r2SCAN+U gives Sr2FeAlO5 in Ima2 a shear modulus of 65 GPa and a Young's modulus of 167 GPa.
r2SCAN+U gives LaNiO2 in C2/m a shear modulus of 22 GPa and a Young's modulus of 62 GPa.